Computed values

Calculations on the H–Mg complex (H_i–Mg_Al) in alpha-Al2O3 [R-3c, rhombohedral] (charge +2, spin 1, about C1 symmetry, nucleus: Mg with 6 O at 1.89 to 2.18 Å, part of the defect, 3.32 Å from the atom with the most spin) with DFT-HSE06 yield a ²⁵Mg NQCC of 12.1 MHz, a quadrupolar asymmetry parameter η_Q of 0.21 and a net spin within the atom's Voronoi cell of -0.001 electrons. With rev-vdW-DF2, we obtain for Ti(C2H4)Br3 on Al-terminated γ-TiAl(110) a d(C–C) in the adsorbate of 1.53 Å. Calculations on the Σ3 (111)[1-10] symmetric tilt grain boundary in diamond-cubic C with RPA (remark: not checked against measurements; a coarse k-mesh) yield a grain boundary formation energy of 0.138 J m⁻². Calculations on interstitial Cl in a-InGaZnO4 cooled at a rate of 3 K ps⁻¹ (where at charge -1 it settles as chloride, Cl forming a 2.64 Å bond to In and a 2.65 Å bond to Ga, Fermi level at the bottom of the conduction band, ½Cl2 as the reference state) with DFT-HSE06 (remark: a learned potential made the glass; not checked against measurements; one site in one model) yield a formation energy at charge -1 of -0.90 eV. With harmonic transition-state theory on rev-vdW-DF2, we obtain for splitting of chemisorbed Mo(C6H6) into a molybdenum adatom and adsorbed C6H6 on Mo(110) (remark: this method missed its lab check on barriers) a log10 of the forward rate constant in s⁻¹ at 200 °C of 8.6, a log10 of the forward rate constant in s⁻¹ at 300 °C of 9.4, a log10 of the forward rate constant in s⁻¹ at 400 °C of 10.0 and a common logarithm of the rate constant of the back reaction in s⁻¹ per site, at 300 °C and unit coverages of 9.3. With LC-ωPBE-D3(BJ)/SMD//B3LYP-D4, we obtain for the aqueous cleavage of the Si-C bond of Si(OH)3-CH2NH2 (a cluster model of a low-k film, as made or after a plasma) by water (3 further explicit waters, in pure water, associative path) (remark: this method missed its lab check) a ΔG of the reactant complex vs. separated reactants (25 °C) of 3.1 kJ/mol, a relative Gibbs energy of TS1 (Si-O formation, 25 °C, separated reactants taken as zero) of 49.0 kJ/mol, a relative Gibbs energy of the intermediate adduct (25 °C, separated reactants taken as zero) of 21.4 kJ/mol, a relative free energy of TS2 at 25 °C (Si-C cleavage and H transfer, separated reactants taken as zero) of 110.7 kJ/mol and a ΔG_PC relative to isolated reactants (T = 25 °C) of -103.9 kJ/mol. With r²SCAN on r²SCAN+rVV10 geometries, we obtain for Zr substituting for Hf at the 180° domain wall on (010) in ferroelectric orthorhombic (Pca2_1) Hf0.5Zr0.5O2 (tetragonal pattern preserved, polar layers aligned, layered cation ordering alternating along c, charge state 0, defect at (0, 0, 0) in the nonpolar parent cell, one defect per 53 Å² of wall area, wall motion with O remaining inside its cation tetrahedron) (remark: not checked against measurements) a ΔE‡ of the domain-wall step through the defect, easier direction of 0.110 eV, an E_a for the wall step through the defect, harder direction of 0.139 eV, an overall barrier to wall passage through the defect, lower-barrier direction of 0.180 eV, an overall energy barrier for the domain wall to pass the defect, harder direction of 0.184 eV and a domain-wall motion barrier without the defect, for the same wall area of 0.158 eV. Calculations on the gas-phase ion-pair formation e⁻ + MoCp2Cl → MoCp2⁺ + Cl⁻ + e⁻ with B2GP-PLYP-D3(BJ)//ωB97X-D3(BJ) (remark: not checked against measurements) yield a thermochemical onset at 0 K of 6.03 eV. Calculations on scission of CH2CC* into CHCC* and H* on the (011) face of PtSi terminated by Si (axes b < a < c) with RPBE//rev-vdW-DF2 (remark: the barrier may be too low, as DFT didn't follow the whole path) yield an activation energy from the adsorbed reactant of 1.84 eV. With r²SCAN on r²SCAN+rVV10 geometries, we obtain for a free-standing (100) film of 6 cation layers cut from non-polar orthorhombic (Pbcn) HfO2 (indexed on a 4.9 × 5.7 × 5.2 Å cell, with 1 × (O replaced by 2 F) on each face per 30 Å² cell) (remark: not checked against measurements) a γ_surf (mean of both faces, relative to the crystal and free HF and H2O at 0 K) of 0.51 J m⁻², an energy with respect to the bulk monoclinic (P21/c) phase and isolated HF and H2O molecules at 0 K of 251.6 meV per cation, a polymorph energy of the bulk from which the slab was cut, measured from the monoclinic (P21/c) bulk of 92.7 meV per cation, a substitution energy per O replaced with 2 F, relative to the clean slab, with HF as reactant and H2O as by-product (negative if exothermic) of -2.970 eV and an absolute vacuum-level difference between the two surfaces of 0.00 eV. With r²SCAN-D4//ωB97X-D3(BJ), we obtain for the gas-phase ligand exchange Pt(acac)2 + SiH2Cl2 → Pt(acac)Cl + SiH2ClOC(CH3)(CHC(CH3)(O)) (acac: acetylacetonate) (remark: not checked against measurements) an enthalpy change at 298 K from the separated reactants to the singlet activated complex of step 2 of 2 of 88.1 kJ/mol. Calculations on SiH4-adsorbed α-cristobalite SiO2 (101) surface, 4.9 single silanol groups/nm² (adsorbed as the whole molecule, 0.61 per square nanometre) with RPBE-D3//r²SCAN+rVV10 (remark: the same calculation in r2SCAN+rVV10 missed its lab check) yield an adsorption energy (negative if bound) of -0.19 eV. With PBEsol on r²SCAN+rVV10 geometries, we obtain for La_Al at the 180° (10-10) domain wall in wurtzite AlN (zigzag inversion domain wall IDB*, defect charge 0, one defect in every 93 Å² of wall plane, wall held planar throughout its motion) (remark: not checked against measurements) a ΔE‡ of the domain-wall step through the defect, easier direction of 3.160 eV, an E_a for the wall step through the defect, harder direction of 3.224 eV, an overall barrier to wall passage through the defect, lower-barrier direction of 3.269 eV, an overall energy barrier for the domain wall to pass the defect, harder direction of 3.309 eV and a domain-wall motion barrier without the defect, for the same wall area of 2.868 eV. With DFT-PBEsol, we obtain for interstitial C at the coincidence interface of Al-terminated θ-CuAl2(001) with O-terminated α-quartz SiO2(0001) (1 solute per 1.08 nm², 3:5 surface unit cell match, twist angle 15°, SiO2 strain 3.5% and -0.4%) (remark: not checked against measurements; an idealized interface, with no sites tried inside the SiO2; the partner has distorted) a segregation energy at the most stable site, relative to an interstitial site in bulk CuAl2 (negative = favourable) of -0.92 eV. Calculations on Ti(NH3)Br/TiN(100) with mixed N/Ti termination with rev-vdW-DF2 yield an adsorbate net charge from Bader charge analysis of 0.37 e, a ΔΦ upon adsorption (1 adsorbate per 1.07 nm²) of -0.26 eV and a top harmonic vibrational frequency of the adsorbed species of 3402 cm-1. With ωB97M-V//ωB97X-D3(BJ), we obtain for the gas-phase reaction SiF3(OCH2CF3)⁻ → SiF3⁻ + OCH2CF3 (remark: not checked against measurements; the ion is at best metastable) a 0 K dissociation energy of 2.61 eV.